DFT results

BS [R3m] by r²SCAN+rVV10 => formation enthalpy -0.5 eV atom⁻¹
Ca$_{3}$Cu$_{3}$Ag [C2/m] by DFT (r2SCAN) => mean atoms-in-molecules (AIM) basin volume for Ca 15.8 Å^3, mean atoms-in-molecules (AIM) basin volume for Cu 27.6 Å^3, mean atoms-in-molecules (AIM) basin volume for Ag 26.7 Å^3
Mg$_{2}$InGa [P4/mmm] by DFT (r2SCAN) => computed band-gap energy 0.0 eV
Ca$_{3}$NiGa$_{3}$Si$_{2}$ [P-62m] by DFT (r2SCAN) => ε$_{2}$ at 3 eV excluding the intraband (Drude) term 16, ε$_{2}$ at 5 eV excluding the intraband (Drude) term 5.9